Calculated properties

| Formula | Space group | Functional | Remark | Mixing energy relative to In2Al5GaTe4S4 and In2Al5GaSe4S4 in the Cm structure [meV per atom] |
|---|---|---|---|---|
| In2Al5GaTe2Se2S4 | Cm | TM | doubtful: it includes the strain energy of another functional's geometry | 0.260 |